Relaxed structures from a DFT study of these cases:
- bulk polar (Pca21) HfO2; stress-free
- bulk bcc W; stress-free
- a shorted capacitor of polar (Pca21) HfO2 (001) between W(110) electrodes; 8 cation planes thick, bcc W strained to fit the film, abrupt single-domain model

They can include metastable forms, forms that only their symmetry keeps from distorting, and reference structures, such as a clean host or a free molecule. Many lattices were held, and may come from another functional. Learned potentials proposed many of the starting structures, and made any amorphous part.

A periodic stack of film and electrode (48 Hf, 90 O and 55 W atoms), relaxed in r2SCAN+rVV10 with its third lattice vector free:
193
Lattice="5.2214 0 0 0 15.0354 0 1.8096 6.9741 31.453" pbc="T T T"
Hf 5.026 4.954 0.011
O 0.747 1.537 0.559
O 3.323 5.937 0.634
O 3.313 10.952 0.665
O 0.72 11.534 0.743
O 3.408 0.939 0.791
O 0.793 6.514 0.797
O 1.375 3.889 1.051
O 3.931 8.514 1.119
O 1.327 8.986 1.136
O 3.968 3.55 1.16
O 3.925 13.511 1.152
O 1.318 14.007 1.152
Hf 5.334 2.495 2.358
Hf 2.685 4.928 2.384
Hf 5.333 7.608 2.421
Hf 2.716 9.94 2.391
Hf 5.334 12.586 2.418
Hf 2.734 14.877 2.44
O 1.853 1.545 3.131
O 4.436 5.915 3.133
O 4.471 0.88 3.203
O 1.831 6.567 3.219
O 4.459 10.917 3.178
O 1.856 11.592 3.197
O 1.113 3.894 3.612
O 3.727 3.565 3.654
O 3.754 8.57 3.68
O 1.154 8.944 3.689
O 3.778 13.554 3.71
O 1.163 13.942 3.702
Hf 2.386 2.559 4.899
Hf 4.99 4.906 4.891
Hf 2.382 7.588 4.945
Hf 4.99 9.918 4.94
Hf 2.383 12.582 4.959
Hf 5 14.915 4.96
O 0.65 1.568 5.669
O 3.264 5.905 5.668
O 0.641 6.581 5.685
O 3.259 10.909 5.704
O 0.642 11.594 5.699
O 3.251 15.919 5.678
O 3.957 3.545 6.178
O 1.346 3.929 6.165
O 3.95 8.556 6.221
O 1.338 8.945 6.224
O 3.947 13.562 6.232
O 1.336 13.947 6.228
Hf 5.331 2.572 7.431
Hf 2.722 4.905 7.428
Hf 5.34 7.579 7.459
Hf 2.728 9.909 7.474
Hf 5.333 12.586 7.476
Hf 2.723 14.926 7.462
O 4.461 5.9 8.187
O 1.856 6.585 8.205
O 4.463 10.908 8.227
O 1.856 11.593 8.214
O 4.465 15.923 8.194
O 1.849 16.609 8.188
O 3.765 3.545 8.703
O 1.155 3.931 8.703
O 3.768 13.568 8.747
O 1.161 13.949 8.744
O 3.777 8.552 8.753
O 1.164 8.939 8.754
Hf 2.383 2.573 9.955
Hf 4.998 4.912 9.955
Hf 2.387 7.585 9.991
Hf 5.001 9.907 10.002
Hf 2.39 12.584 9.991
Hf 4.995 14.924 9.976
O 3.259 5.901 10.705
O 0.652 6.58 10.744
O 0.649 11.593 10.735
O 3.256 15.934 10.732
O 0.642 16.605 10.708
O 3.268 10.913 10.758
O 3.947 3.556 11.214
O 1.335 3.922 11.229
O 3.963 8.552 11.286
O 1.353 8.944 11.289
O 3.955 13.573 11.266
O 1.341 13.946 11.258
Hf 2.71 4.911 12.476
Hf 5.376 7.587 12.534
Hf 2.762 9.905 12.538
Hf 5.344 12.588 12.513
Hf 2.724 14.919 12.498
Hf 5.305 17.612 12.468
O 4.442 5.917 13.262
O 1.872 6.591 13.281
O 4.479 10.912 13.311
O 1.861 11.595 13.274
O 4.419 15.948 13.294
O 1.793 16.58 13.256
O 3.757 3.514 13.72
O 1.15 3.953 13.742
O 3.848 8.525 13.82
O 1.237 8.966 13.834
O 3.803 13.544 13.781
O 1.183 13.982 13.783
Hf 4.888 4.872 15.017
Hf 2.344 12.639 15.043
Hf 2.236 17.615 15.008
Hf 2.4 7.612 15.107
Hf 4.998 9.867 15.098
Hf 4.915 14.924 15.06
O 1.041 6.21 15.864
O 1.074 11.234 15.969
O 3.685 11.301 15.967
O 0.959 16.254 16.017
O 3.56 16.297 15.988
O 3.499 3.795 16.129
O 3.658 6.251 16.054
O 6.121 3.659 16.219
O 1.006 13.733 16.239
O 3.734 8.769 16.324
O 3.623 13.82 16.28
O 1.125 8.723 16.351
Hf 5.086 7.301 17.35
Hf 2.271 15.096 17.325
Hf 2.198 4.955 17.374
Hf 2.447 10.193 17.37
Hf 5.011 12.424 17.4
Hf 4.676 17.595 17.412
W 5.208 5.062 19.619
W 2.257 6.496 19.745
W 4.23 10.528 19.714
W 1.373 11.879 19.708
W 2.943 18.654 19.732
W 3.713 13.272 19.785
W 6.107 14.604 19.764
W 3.398 15.947 19.775
W 5.828 17.288 19.816
W 4.582 7.843 19.917
W 1.781 9.185 19.876
W 1.397 19.41 21.935
W 3.756 5.717 21.954
W 6.117 7.084 21.994
W 3.265 8.486 22.025
W 5.641 9.864 22.017
W 2.802 11.219 22.007
W 5.187 12.568 21.978
W 2.352 13.925 21.989
W 4.741 15.3 22.003
W 1.885 16.657 21.992
W 4.266 18.046 21.966
W 2.341 6.418 24.172
W 4.699 7.784 24.212
W 1.844 9.148 24.229
W 4.234 10.527 24.213
W 1.399 11.893 24.211
W 3.774 13.256 24.218
W 6.146 14.617 24.226
W 3.305 15.98 24.208
W 5.676 17.355 24.195
W 2.815 18.71 24.174
W 5.19 20.081 24.171
W 6.114 7.105 26.429
W 3.28 8.474 26.438
W 2.804 11.178 26.419
W 5.18 12.553 26.43
W 4.72 15.31 26.447
W 4.224 18.021 26.396
W 6.627 19.404 26.375
W 3.76 20.753 26.381
W 5.654 9.806 26.463
W 2.35 13.962 26.459
W 1.857 16.666 26.458
W 2.394 6.441 28.482
W 3.86 13.213 28.512
W 5.144 19.991 28.494
W 6.669 11.906 28.569
W 5.618 17.439 28.556
W 4.725 7.69 28.699
W 1.767 9.002 28.717
W 4.183 10.388 28.655
W 6.149 14.513 28.728
W 3.273 16.077 28.661
W 2.72 18.707 28.675
O 3.116 11.834 29.925
O 5.894 10.588 30.048
O 5.082 16.074 30.069
O 2.429 20.275 30.208
O 4.996 21.172 30.238
O 2.328 15.233 30.309
Hf 4.174 14.556 31.325
Hf 4.144 19.568 31.347
Hf 6.766 21.868 31.3
Hf 4.311 9.441 31.394
Hf 6.792 16.926 31.355

A periodic stack of film and electrode (48 Hf, 90 O and 55 W atoms), relaxed in r2SCAN+rVV10 with its third lattice vector free:
193
Lattice="5.2214 0 0 0 15.0354 0 -0.9129 6.5544 31.4441" pbc="T T T"
Hf 4.817 0.087 0.034
Hf 2.215 12.625 0.023
O 3.1 10.929 0.572
O 0.478 11.706 0.607
O 3.126 0.987 0.7
O 0.573 1.675 0.723
O 3.228 5.977 0.731
O 0.587 6.63 0.679
O 3.81 3.578 1.104
O 3.787 8.579 1.097
O 1.173 9.045 1.079
O 3.756 13.607 1.095
O 1.14 14.084 1.106
O 1.198 4.051 1.158
Hf -0.035 7.637 2.423
Hf 2.56 9.976 2.413
Hf -0.06 12.682 2.427
Hf 2.55 15.019 2.449
Hf -0.03 2.658 2.473
Hf 2.602 4.99 2.457
O 4.321 0.943 3.13
O 1.727 6.687 3.128
O 4.314 10.963 3.073
O 1.709 11.699 3.069
O 1.708 1.668 3.169
O 4.347 5.958 3.165
O 3.625 8.62 3.65
O 1.013 9.031 3.641
O 3.636 3.604 3.682
O 1.029 4.026 3.698
O 3.618 13.631 3.657
O 1.005 14.038 3.665
Hf 4.838 9.989 4.931
Hf 2.223 12.672 4.941
Hf 2.232 2.654 4.98
Hf 4.85 4.979 4.981
Hf 2.236 7.66 4.952
Hf 4.838 15.007 4.96
O 0.47 1.682 5.631
O 3.083 5.947 5.625
O 0.48 6.698 5.622
O 3.078 10.955 5.586
O 0.466 11.708 5.589
O 3.084 15.966 5.626
O 3.782 3.601 6.211
O 1.171 4.026 6.216
O 3.785 8.619 6.181
O 1.17 9.046 6.177
O 3.777 13.619 6.19
O 1.171 14.047 6.194
Hf -0.031 2.647 7.485
Hf 2.581 4.979 7.481
Hf -0.03 7.67 7.464
Hf 2.578 9.995 7.455
Hf -0.029 12.68 7.465
Hf 2.581 14.996 7.475
O 4.349 5.943 8.116
O 1.735 6.707 8.114
O 4.345 10.955 8.1
O 1.734 11.717 8.108
O 4.344 15.957 8.125
O 1.738 16.722 8.121
O 3.646 3.601 8.723
O 1.037 4.028 8.723
O 3.645 8.621 8.702
O 1.035 9.048 8.701
O 3.65 13.619 8.719
O 1.037 14.052 8.725
Hf 2.234 2.647 9.989
Hf 4.845 4.976 9.981
Hf 2.236 7.671 9.97
Hf 4.846 10.001 9.971
Hf 2.233 12.685 9.991
Hf 4.843 14.996 9.995
O 3.074 5.938 10.612
O 0.463 6.714 10.604
O 3.073 10.948 10.604
O 0.464 11.729 10.619
O 3.072 15.948 10.621
O 0.457 16.736 10.607
O 3.778 3.599 11.231
O 1.163 4.032 11.231
O 3.777 8.62 11.219
O 1.17 9.051 11.215
O 3.776 13.616 11.246
O 1.167 14.061 11.26
Hf -0.025 2.644 12.492
Hf 2.586 4.971 12.48
Hf -0.028 7.669 12.464
Hf 2.587 10.002 12.481
Hf -0.011 12.684 12.512
Hf 2.602 15.009 12.513
O 4.357 5.932 13.095
O 1.741 6.714 13.088
O 4.386 10.918 13.075
O 1.776 11.754 13.102
O 4.395 15.917 13.083
O 1.777 16.773 13.067
O 3.655 3.591 13.742
O 1.044 4.051 13.746
O 3.662 8.599 13.745
O 1.054 9.045 13.723
O 3.689 13.606 13.775
O 1.079 14.08 13.811
Hf -0.403 4.991 14.982
Hf 2.219 7.618 14.962
Hf -0.377 9.964 14.955
Hf 2.241 12.702 15.021
Hf -0.375 15.011 15.022
Hf 2.199 17.731 14.985
O 3.088 10.931 15.518
O 0.456 11.743 15.516
O 3.031 15.95 15.467
O 0.43 16.785 15.47
O 3.017 5.879 15.551
O 0.422 6.713 15.592
O 1.151 8.948 16.24
O 3.74 3.576 16.281
O 1.074 4.097 16.303
O 3.714 8.646 16.303
O 3.721 13.697 16.305
O 1.121 14.007 16.442
Hf 2.505 9.988 17.448
Hf -0.161 12.56 17.442
Hf 2.579 15.168 17.426
Hf 2.616 4.829 17.531
Hf -0.081 7.719 17.487
Hf -0.025 17.709 17.465
O 1.913 17.056 17.74
O 4.538 15.82 17.777
O 0.603 10.731 17.876
O 3.151 11.844 17.917
O 3.94 6.226 17.968
O 1.31 6.331 18.318
W 1.937 17.298 19.85
W 0.546 10.395 19.884
W 3.008 11.836 19.938
W -0.532 15.814 19.869
W 1.345 4.951 20.04
W 3.871 6.343 20.028
W 1.143 7.701 20.025
W 4.251 18.628 20.04
W 3.459 9.056 20.053
W 0.079 13.178 20.199
W 2.398 14.51 20.179
W 0.045 5.652 22.222
W 2.422 7.006 22.231
W -0.404 8.39 22.22
W 1.959 9.757 22.202
W 4.331 11.094 22.239
W 0.986 15.253 22.233
W 3.363 16.59 22.201
W 0.511 17.915 22.178
W 2.873 19.304 22.201
W 1.481 12.428 22.256
W 3.838 13.844 22.264
W 3.842 6.327 24.437
W 0.994 7.702 24.432
W 3.361 9.059 24.442
W 0.04 13.156 24.445
W 2.407 14.533 24.439
W -0.438 15.903 24.43
W 1.944 17.269 24.421
W 4.319 18.623 24.414
W 1.466 19.981 24.423
W 0.512 10.419 24.451
W 2.891 11.78 24.45
W 0.052 5.635 26.617
W 2.406 7.012 26.633
W 3.832 13.836 26.65
W 0.988 15.223 26.64
W 2.91 19.285 26.642
W -0.448 8.394 26.675
W 1.934 9.738 26.681
W 4.295 11.098 26.674
W 1.457 12.471 26.666
W 3.353 16.592 26.652
W 0.523 17.94 26.664
W 3.843 6.326 28.754
W 1.025 7.655 28.828
W -0.055 13.176 28.835
W 2.465 14.542 28.84
W -0.372 15.872 28.821
W 1.509 19.962 28.796
W 3.348 9.058 28.908
W 0.422 10.463 28.9
W 2.75 11.825 28.858
W 1.983 17.232 28.886
W 4.357 18.617 28.859
Hf 1.325 9.223 31.42
Hf 4.009 11.531 31.408
Hf 1.368 14.126 31.43
Hf 3.94 16.551 31.403
